[r2SCAN+rVV10//rev-vdW-DF2] TiF4* → TiF3* + F* on Si/Ti-terminated Ti5Si3(0001) (remark: the same calculation in rev-vdW-DF2 missed its lab check; the saddle has no imaginary mode on a rigid slab; run without spin, with rev-vdW-DF2's change with spin added; the program warned about an electronic state): ETS relative to the gas-phase reactant = -2.76 eV
[r2SCAN+rVV10//rev-vdW-DF2] elementary step H2O* → OH* + H* on CH3-covered Ru(0001) with 6.9 preadsorbed CH3 per nm², simulation cell of 1.02 nm² in the surface plane (remark: the same calculation in rev-vdW-DF2 missed its lab check on clean surfaces' barriers; any barrier to entering the layer is left out): ETS relative to the gas-phase reactant = 0.13 eV
[RPBE//rev-vdW-DF2] Rh(acac)3* → Rh(CH3C(O)CHC(CH2)O)(acac)2* + H* on NH-modified Rh(211) (NH coverage 5.6 nm⁻²), 1.78 nm² cell, acac: acetylacetonate (remark: any barrier to entering the layer is left out): ETS relative to the gas-phase reactant = 1.67 eV
[rev-vdW-DF2] decomposition of surface-bound Ir(CH2CHCH2)(CO)3 to surface-bound Ir(CH2CHCH)(CO)3 and H on Ir(211) with 7.7 coadsorbed O atoms per nm², simulation cell of 1.82 nm² in the surface plane (remark: this method missed its lab check on clean surfaces' barriers; a lower path, on which other bonds change too, may exist; the path may rise further; only an estimate, as no saddle converged): ETS relative to the gas-phase reactant = -1.39 eV